Simulation summary

amorphous indium gallium oxide with an atomic In:Ga ratio of 2:1, O atom (bonded to 3 In and 1 Ga at 1.84 to 2.57 Å), quenched sample no. 4, free of defects by r²SCAN with semicore states (remark: such values missed their lab check; a learned potential made the glass) → ¹⁷O quadrupolar coupling constant C_Q 3.01 MHz
vdW bilayer of In2S3 with α-In2Se3-type layers stacked AbBcA BaCcB and their four-coordinate sides pointing away from each other, -2% equibiaxial strain, bottom-up stacking notation, uppercase anions by rev-vdW-DF2 with spin-orbit coupling (remark: not checked against measurements; a layer's own planes slip at some shifts, so it may keep its form only by symmetry) → valence band edge E_v at the zone centre relative to the vacuum above the top surface -5.567 eV, layer 1 contribution to the VBM (layers counted from the bottom) 54 %, layer 2 contribution to the VBM (layers counted from the bottom) 46 %, CBM at Γ vs. vacuum (top surface) -4.577 eV, projected weight of the lowest-energy conduction band state on layer 1 from the bottom 49 %, projected weight of the lowest-energy conduction band state on layer 2 from the bottom 51 %
aqueous conversion of [Zr(C5H8NO2)(OH)3(H2O)] (distorted octahedral, singlet, ligand bound by 1 amine N and 1 carboxyl O) to [Zr(C5H8NO2)(OH)3(H2O)2] (pentagonal bipyramidal, singlet, ligand bound by 1 amine N and 1 carboxyl O), balanced by liquid water; ligand, in any protonation state: L-prolinate by PBE0-D3(BJ)/SMD//B3LYP-D4 with no outer waters (remark: not checked against measurements) → ΔG⦵ at 25 °C 34.3 kJ/mol
HBr/Si(100) at a coverage of 6.8 HBr per nm² (starting from the clean p(2×2) buckled-dimer surface), recoil ejection of Br from the surface, outermost Br atom with 1 Br-Si bond to the surface, 4.076 eV recoil along the outward surface normal, 1.18 nm² cell, 0 K, single trajectory by r²SCAN molecular dynamics (remark: may be off, as the trajectory didn't conserve energy well) → potential energy gained by the system at time 18.39 fs 0.49 eV, potential energy gained by the system at time 35.99 fs 0.94 eV, potential energy gained by the system at time 57.99 fs 1.34 eV, potential energy gained by the system at time 88.79 fs 2.26 eV, potential energy gained by the system at time 126.19 fs 3.04 eV, potential energy gained by the system at time 394.59 fs 3.13 eV
Si2Cl6* → 2 SiCl3* reaction on silicon-terminated Mo3Si(110) carrying a 3.0 nm⁻² N(CH3)2 precoverage, 1.35 nm² surface supercell by r²SCAN+rVV10//rev-vdW-DF2 (remark: the same calculation in rev-vdW-DF2 missed its lab check on clean surfaces' barriers; the layer rearranges into a higher form than its reference, and a lower one may exist; no saddle was found on the path; it binds differently on the clean surface; the clean surface's value is doubtful) → gas-referenced peak energy of the proposed pathway relative to that on the bare surface 0.98 eV
RhCl(CO)2* + H* → Rh(CO)2* + HCl* on Al/Rh-terminated RhAl(110) with 11.9 H·nm⁻² preadsorbed, 1.01 nm² surface supercell by optB88-vdW//rev-vdW-DF2 (remark: the same calculation in rev-vdW-DF2 missed its lab check on clean surfaces' barriers; the clean surface's value is doubtful) → coverage-induced shift of the transition-state energy from its clean-surface value, both relative to the gas phase 0.31 eV
CdMg3Te4 (space group P-43m), F_i defect, ordered compound, μ_i set to the pure elements by rev-vdW-DF2 with HSE06 band edges (remark: a lower state may be missing; not checked against measurements) → defect formation energy at mid-gap -3.74 eV, most stable charge state with the Fermi level at midgap -1 e
Al(CH3CH(CH2)CH3)F2* → AlF2* + CH3CH(CH2)CH3* on the Al-terminated Ni2Al3(10-11) surface by r²SCAN+rVV10//rev-vdW-DF2 (remark: the same calculation in rev-vdW-DF2 missed its lab check) → activation energy from the adsorbed reactant 0.69 eV, apparent activation energy relative to the gas-phase reactant -2.00 eV
In-Ga-Zn oxide (amorphous, 2:1:2 metal atomic ratio), O atom (bonded to 1 In and 2 Zn at 1.91 to 2.07 Å), quenched sample no. 7, free of defects by LAK on r²SCAN geometries (remark: such values missed their lab check; a learned potential made the glass) → ¹⁷O quadrupolar coupling constant C_Q 4.67 MHz
hexagonal La2O3 (space group P-3m1), Si on La's site next to a vacancy of O, charge +2, at a 6-fold site of O, C1 but nearly Cs symmetry, local vibrational mode: the 3rd highest of 4, mostly of atoms other than the defect's Si by PBEsol at r²SCAN's lattice (remark: its lab check passed, but had no case like this) → harmonic wavenumber 770 cm^-1
V_Ge near the SiO2/Si0.75Ge0.25(110) interface with Si0.75Ge0.25 coherently strained to Si, 6.5 Å from interface 2 on the Si0.75Ge0.25 side, at a site with 1 Ge and 3 Si nearest neighbours by r2SCAN meta-GGA (remark: one site in one model; includes a wider rearrangement of the stack; the same calculation in HSE06 missed its lab check) → effective correlation energy U (negative for negative-U behavior), charge state 0 0.85 eV, effective correlation energy U (negative for negative-U behavior), charge state -1 0.30 eV, effective correlation energy U (negative for negative-U behavior), charge state -2 0.55 eV
rearranged form of bare monoclinic HfO2(001), then modified (O replaced by 2 F: 2.8 per nm²), recoil ejection of HfF3 from the surface, kick along the outward normal to the group HfF3 as a whole with ligands that it shared with its neighbours, which has 4 Hf-O and 3 F-Hf bonds to the surface and whose Hf lies 1.60 Å below the highest atom, 1.06 nm² cell at 0 K, one trajectory after a recoil of 30.52 eV by r²SCAN molecular dynamics → potential energy gained by the system at time 227.13 fs 20.37 eV, potential energy gained by the system at time 260.18 fs 21.74 eV
Ga7AlAs8 (space group F-43m), Ni on Al's site, an ordered alloy by DD-RSH-CAM (remark: a further charge may be stable; this method missed its lab check) → upper limit of the stable charge-state range 0.00 e, lower limit of the stable charge states -1 e
In-Ga-Zn oxide (amorphous, 10:1:1 metal atomic ratio), O atom (bonded to 3 In and 1 Zn; 2.80 Å from the defect) at an O vacancy (charge 0; the missing O was bonded to 4 In; nearest metals In at 1.5 Å, In at 1.9 Å, In at 2.4 Å, In at 2.6 Å and In at 3.7 Å) by r2SCAN meta-GGA (remark: such values missed their lab check; a learned potential made the glass; includes a lasting rearrangement of the glass; the sign means little, as η is near 1) → ¹⁷O quadrupolar coupling constant C_Q 2.24 MHz, asymmetry parameter η of the electric field gradient tensor 0.90
anatase (O2Ti), interstitial Cu (Cu_i) diffusion, path: the lowest for long-range travel, charge +1 by r2SCAN meta-GGA (remark: not checked against measurements) → lowest principal component of the activation elastic dipole tensor, transition state minus the orientation average of the ground state (positive if the crystal expands) -3.7 eV, middle principal value of the elastic dipole difference between the transition state and the orientational average of the ground state, positive for expansion 1.7 eV, highest principal value of the activation elastic dipole tensor (saddle point minus orientation-averaged ground state, positive for expansion) 7.4 eV
thermal ABC-type ALD of Mo5Si3 (A = MoBr4, B = SiH4, C = H2) on Si-terminated Mo5Si3(110), doses: 10 Pa for 2 s then 100 Pa for 10 s then 100 Pa for 10 s, with 5 s purges by a mean-field microkinetic model on rev-vdW-DF2 (worse than guessing on published processes) (remark: this model missed its lab check; growth from the precursor alone may be false; some by-products' volatility is assumed; by-products leave only because the model's crowding weakens their binding; self-limited growth, off the film's composition; the outcome rests on a by-product's vapour pressure, which is very unsure) → net Mo deposition per ALD cycle at 400 °C 0.49 atoms/nm², net Si deposition per ALD cycle at 400 °C 0.98 atoms/nm²